[DFT-r2SCAN] In (indium) in I4/mmm, (100) facet, 3.8 Å slab (remark: doubtful): electronic density of states near the Fermi level (within about 0.2 eV) = 0.471 states/eV per atom
[DFT-r2SCAN] In6As5Sb in Pm: lattice parameter a = 7.586 Å, lattice parameter b = 4.371 Å, unit-cell edge length c = 10.71 Å
[DFT-PBE] HgCu3C in R-3m: lattice parameter a = 5.676 Å, unit-cell edge length c = 6.925 Å
[PBE+D3] Mg3AsSb in Pmm2, neutral point defect Mg_i, pure-element reservoirs, 30-atom supercell (remark: doubtful: it includes the strain energy of another functional's geometry): defect formation energy = 0.58 eV
[DFT-PBEsol] Au4Y3 in R-3, neutral point defect Vac_Y, supercell of 28 atoms, under gold-rich conditions: defect formation energy = 0.78 eV
[PBE+D3] ordered Ga0.25Al0.75N in P-43m, point defect C_N, doped with 25% carbon: net spin magnetization integrated over the cell = 0.995 Bohr magnetons, highest spin moment of any atom = 0.560 Bohr magnetons
[DFT-PBE] ordered In0.5Ga0.5Sb (11-20) surface in P3m1, 6.7 Å slab (remark: doubtful: it includes the strain energy of another functional's geometry): γ_surf = 0.35 J/m2
[DFT-PBEsol] NbO in Pm-3m, neutral O vacancy, 24-atom cell, Nb-rich: defect formation energy = 1.79 eV